First-principles data

ωB97M-V/SMD//B3LYP-D4 predicts that the aqueous cleavage of the Si-Ge bond of Si(OSiH3)2(GeH3)-GeH3 (a cluster model of SiGe under its native oxide) by water (3 further explicit waters, in pure water, direct path with no adduct) (remark: this method missed its lab check; ωB97M-V's barriers for Ge and SiGe are far above those from measured etch rates) has a gas-phase electronic energy component of the Gibbs free energy of activation at 25 °C of 138.3 kJ/mol, an implicit solvation contribution to the free energy barrier at 25 °C of -107.7 kJ/mol, a ΔZPE term of the free-energy barrier ΔG‡ at 25 °C of -5.9 kJ/mol, a thermal enthalpy term in the activation free energy at 25 °C of -0.2 kJ/mol and a ΔG‡ − ΔH‡ at 25 °C (entropic term, −TΔS‡) of 47.4 kJ/mol.
ωB97M-V/SMD//B3LYP-D4 gives the aqueous SiH(SiH3)2–Br + H2O reaction (Si–Br cleavage, cluster model of Si following a halogen etch) (3 further explicit waters, in pure water, associative path) (remark: this method missed its lab check; rough, as its top isn't a saddle) a gas-phase electronic energy component of the Gibbs free energy of activation at 25 °C of -17.9 kJ/mol, an implicit solvation contribution to the free energy barrier at 25 °C of -1.0 kJ/mol, a ΔZPE term of the free-energy barrier ΔG‡ at 25 °C of 1.9 kJ/mol, a thermal enthalpy term in the activation free energy at 25 °C of 3.4 kJ/mol and a ΔG‡ − ΔH‡ at 25 °C (entropic term, −TΔS‡) of 36.4 kJ/mol.
ωB97M-V/SMD//B3LYP-D4 predicts that the aqueous oxidation of the Si-Si bond of Si(OSiH3)(SiH3)(OH)-SiH3 (a cluster model of silicon with oxygen) by H2O2 (3 further explicit waters, etchant at 1 mol/L, multistep oxidation) (remark: this method missed its lab check) has a gas-phase electronic energy component of the Gibbs free energy of activation at 25 °C of 6.1 kJ/mol, an implicit solvation contribution to the free energy barrier at 25 °C of 28.9 kJ/mol, a ΔZPE term of the free-energy barrier ΔG‡ at 25 °C of 3.5 kJ/mol, a thermal enthalpy term in the activation free energy at 25 °C of -2.4 kJ/mol and a ΔG‡ − ΔH‡ at 25 °C (entropic term, −TΔS‡) of 60.0 kJ/mol.
ωB97M-V/SMD//B3LYP-D4 gives water-induced Ge–H bond scission in the GeH(GeH3)F–H cluster model of Ge in aqueous media (3 further explicit waters, in pure water, associative path) (remark: this method missed its lab check; ωB97M-V's barriers for Ge and SiGe are far above those from measured etch rates) a gas-phase electronic energy component of the Gibbs free energy of activation at 25 °C of 140.9 kJ/mol, an implicit solvation contribution to the free energy barrier at 25 °C of -39.8 kJ/mol, a ΔZPE term of the free-energy barrier ΔG‡ at 25 °C of -5.8 kJ/mol, a thermal enthalpy term in the activation free energy at 25 °C of -2.4 kJ/mol and a ΔG‡ − ΔH‡ at 25 °C (entropic term, −TΔS‡) of 49.3 kJ/mol.
ωB97M-V/SMD//B3LYP-D4 predicts that wet-chemical oxidation of the Ge-H bond in GeH(GeH3)2-H (cluster model for Ge) with an aqueous H2O2 solution (2 further explicit waters, etchant at 1 mol/L, one-step oxidation) (remark: this method missed its lab check; B3LYP-D4 and ωB97M-V disagree, so the saddle may be misplaced; probably too high, as this functional overestimates saddles with a long O-O bond; ωB97M-V's barriers for Ge and SiGe are far above those from measured etch rates) has a gas-phase electronic energy component of the Gibbs free energy of activation at 25 °C of 123.4 kJ/mol, an implicit solvation contribution to the free energy barrier at 25 °C of -2.9 kJ/mol, a ΔZPE term of the free-energy barrier ΔG‡ at 25 °C of -7.2 kJ/mol, a thermal enthalpy term in the activation free energy at 25 °C of 2.8 kJ/mol and a ΔG‡ − ΔH‡ at 25 °C (entropic term, −TΔS‡) of 43.3 kJ/mol.
ωB97M-V/SMD//B3LYP-D4 gives the wet-chemical oxidation by aqueous H2O2 of the Si-Si bond of SiHF-Si on a Si(100)-like edge of a 10-atom Si cage cluster passivated with H (3 further explicit waters, etchant at 1 mol/L, multistep oxidation) (remark: this method missed its lab check) a gas-phase electronic energy component of the Gibbs free energy of activation at 25 °C of 23.5 kJ/mol, an implicit solvation contribution to the free energy barrier at 25 °C of 7.0 kJ/mol, a ΔZPE term of the free-energy barrier ΔG‡ at 25 °C of -1.2 kJ/mol, a thermal enthalpy term in the activation free energy at 25 °C of -2.7 kJ/mol and a ΔG‡ − ΔH‡ at 25 °C (entropic term, −TΔS‡) of 61.3 kJ/mol.
ωB97M-V/SMD//B3LYP-D4 gives the aqueous oxidation of the Si-H bond of Si(SiH3)2F-H (a cluster model of silicon) by HO2⁻ (3 further explicit waters, etchant at 1 mol/L, multistep oxidation) (remark: this method missed its lab check; probably too high, as this functional overestimates saddles with a long O-O bond) a gas-phase electronic energy component of the Gibbs free energy of activation at 25 °C of 70.4 kJ/mol, an implicit solvation contribution to the free energy barrier at 25 °C of 7.6 kJ/mol, a ΔZPE term of the free-energy barrier ΔG‡ at 25 °C of -9.2 kJ/mol, a thermal enthalpy term in the activation free energy at 25 °C of -0.1 kJ/mol and a ΔG‡ − ΔH‡ at 25 °C (entropic term, −TΔS‡) of 0.0 kJ/mol.
ωB97M-V/SMD//B3LYP-D4 gives the aqueous cleavage of the Si-O bond of Si(OH)2-O in the ring Si(OH)2O(SiH2O)4 (a cluster model of SiO2) by OH⁻ (3 further explicit waters, etchant at 1 mol/L, associative path) (remark: this method missed its lab check) a gas-phase electronic energy component of the Gibbs free energy of activation at 25 °C of 36.2 kJ/mol, an implicit solvation contribution to the free energy barrier at 25 °C of 17.0 kJ/mol, a ΔZPE term of the free-energy barrier ΔG‡ at 25 °C of 0.8 kJ/mol, a thermal enthalpy term in the activation free energy at 25 °C of -4.7 kJ/mol and a ΔG‡ − ΔH‡ at 25 °C (entropic term, −TΔS‡) of 12.3 kJ/mol.
ωB97M-V/SMD//B3LYP-D4 predicts that the cleavage of the Ge-O bond in the Ge model cluster GeH2(GeH3)-OH by aqueous HF (3 further explicit waters, etchant at 1 mol/L, associative path) (remark: this method missed its lab check) has a gas-phase electronic energy component of the Gibbs free energy of activation at 25 °C of 34.7 kJ/mol, an implicit solvation contribution to the free energy barrier at 25 °C of -23.2 kJ/mol, a ΔZPE term of the free-energy barrier ΔG‡ at 25 °C of 1.7 kJ/mol, a thermal enthalpy term in the activation free energy at 25 °C of -2.1 kJ/mol and a ΔG‡ − ΔH‡ at 25 °C (entropic term, −TΔS‡) of 54.5 kJ/mol.
ωB97M-V/SMD//B3LYP-D4 predicts that the aqueous cleavage of the Si-O bond of SiH-O at a corner of the cage Si4O6, whose other corners bear H (a cluster model of hydrogen silsesquioxane) by F⁻ (3 further explicit waters, etchant at 1 mol/L, associative path) (remark: this method missed its lab check; rough, as its top isn't a saddle) has a gas-phase electronic energy component of the Gibbs free energy of activation at 25 °C of -20.6 kJ/mol, an implicit solvation contribution to the free energy barrier at 25 °C of -3.6 kJ/mol, a ΔZPE term of the free-energy barrier ΔG‡ at 25 °C of 11.6 kJ/mol, a thermal enthalpy term in the activation free energy at 25 °C of -0.5 kJ/mol and a ΔG‡ − ΔH‡ at 25 °C (entropic term, −TΔS‡) of 56.8 kJ/mol.
ωB97M-V/SMD//B3LYP-D4 gives Si-H bond cleavage in SiH2(SiH3)-H (Si cluster model) by aqueous HF (3 further explicit waters, etchant at 1 mol/L, direct path with no adduct) (remark: this method missed its lab check) a gas-phase electronic energy component of the Gibbs free energy of activation at 25 °C of 68.2 kJ/mol, an implicit solvation contribution to the free energy barrier at 25 °C of -23.0 kJ/mol, a ΔZPE term of the free-energy barrier ΔG‡ at 25 °C of -1.2 kJ/mol, a thermal enthalpy term in the activation free energy at 25 °C of -0.1 kJ/mol and a ΔG‡ − ΔH‡ at 25 °C (entropic term, −TΔS‡) of 45.6 kJ/mol.
ωB97M-V/SMD//B3LYP-D4 predicts that the aqueous cleavage of the Ge-O bond of Ge(OH)3-OGe(OH)3 (a cluster model of GeO2) by H2SO4 (3 further explicit waters, etchant at 1 mol/L, its parts already together, associative path) (remark: this method missed its lab check) has a gas-phase electronic energy component of the Gibbs free energy of activation at 25 °C of -124.7 kJ/mol, an implicit solvation contribution to the free energy barrier at 25 °C of 72.7 kJ/mol, a ΔZPE term of the free-energy barrier ΔG‡ at 25 °C of 19.7 kJ/mol, a thermal enthalpy term in the activation free energy at 25 °C of -5.1 kJ/mol and a ΔG‡ − ΔH‡ at 25 °C (entropic term, −TΔS‡) of 71.5 kJ/mol.
ωB97M-V/SMD//B3LYP-D4 predicts that wet-chemical scission of the organosilicate low-k model compound SiF3–CH3 at its Si–C bond by F⁻ plus NH4⁺ in aqueous medium (3 further explicit waters, etchant at 1 mol/L, its parts already together, associative path) (remark: this method missed its lab check) has a gas-phase electronic energy component of the Gibbs free energy of activation at 25 °C of 202.8 kJ/mol, an implicit solvation contribution to the free energy barrier at 25 °C of -75.9 kJ/mol, a ΔZPE term of the free-energy barrier ΔG‡ at 25 °C of -7.5 kJ/mol, a thermal enthalpy term in the activation free energy at 25 °C of -5.2 kJ/mol and a ΔG‡ − ΔH‡ at 25 °C (entropic term, −TΔS‡) of 13.5 kJ/mol.
ωB97M-V/SMD//B3LYP-D4 predicts that the Si(NH2)2(OH)-NHSiH3 + N(CH3)4⁺/OH⁻ reaction in water (Si–N cleavage, silicon nitride cluster model) (3 further explicit waters, etchant at 1 mol/L, its parts already together, associative path) (remark: this method missed its lab check; ωB97M-V's Si-N barriers are far below those from measured etch rates) has a gas-phase electronic energy component of the Gibbs free energy of activation at 25 °C of 63.8 kJ/mol, an implicit solvation contribution to the free energy barrier at 25 °C of -11.0 kJ/mol, a ΔZPE term of the free-energy barrier ΔG‡ at 25 °C of -1.9 kJ/mol, a thermal enthalpy term in the activation free energy at 25 °C of -6.0 kJ/mol and a ΔG‡ − ΔH‡ at 25 °C (entropic term, −TΔS‡) of 13.7 kJ/mol.
ωB97M-V/SMD//B3LYP-D4 gives water-induced Sn–N bond breaking at an oxidized tin nitride surface under aqueous conditions (cluster model: Sn(OH)3-NHSn(OH)3) (3 further explicit waters, in pure water, hydrolysis) (remark: this method missed its lab check; the metal has fewer neighbors than in many solids, so may react far more easily than its film; the metal may hold too few waters; ωB97M-V's barriers on metals are below measured ones; forms with a further bridge, which can be much lower, were left out) a gas-phase electronic energy component of the Gibbs free energy of activation at 25 °C of 66.1 kJ/mol, an implicit solvation contribution to the free energy barrier at 25 °C of -8.5 kJ/mol, a ΔZPE term of the free-energy barrier ΔG‡ at 25 °C of -5.4 kJ/mol, a thermal enthalpy term in the activation free energy at 25 °C of 0.8 kJ/mol and a ΔG‡ − ΔH‡ at 25 °C (entropic term, −TΔS‡) of -2.2 kJ/mol.
ωB97M-V/SMD//B3LYP-D4 gives the cleavage by aqueous HF of the Sn–N bond in a Sn(OH)3-NHSn(OH)3 cluster modeling the oxidized surface of tin nitride (3 further explicit waters, etchant at 1 mol/L, a path on which the metal first binds the new group) (remark: this method missed its lab check; the metal has fewer neighbors than in many solids, so may react far more easily than its film; the metal may hold too few waters; ωB97M-V's barriers on metals are below measured ones; forms with a further bridge, which can be much lower, were left out) a gas-phase electronic energy component of the Gibbs free energy of activation at 25 °C of 48.3 kJ/mol, an implicit solvation contribution to the free energy barrier at 25 °C of 11.6 kJ/mol, a ΔZPE term of the free-energy barrier ΔG‡ at 25 °C of -4.6 kJ/mol, a thermal enthalpy term in the activation free energy at 25 °C of -0.5 kJ/mol and a ΔG‡ − ΔH‡ at 25 °C (entropic term, −TΔS‡) of 0.8 kJ/mol.